Calculated properties

At the PBEsol+D3 level, SnGe2 (I41/amd) shows a calculated band gap of 0.00 eV.
According to r²SCAN, vanadyl trifluoride (No. 14) has a calculated band gap of 3.82 eV.